| formula | space group | theory | result | measured |
|---|---|---|---|---|
| CsMnFeTe₃ | No. 20 | HSE06 | computed least direct gap 1.27 eV | - |
| rock-salt ZnO | Fm-3m | r2SCANh | computed least direct gap 3.92 eV; density 7.01 g/cm³; energy above competing phases 100 meV/atom | density = 6.91 g/cm³ (rock salt); ZnO (hexagonal, P63mc): band gap = 3.3 eV |